DFT results

When orthorhombic SrMgF4 (Cmc21) is calculated with r2SCAN meta-GGA, the static dielectric constant is 10.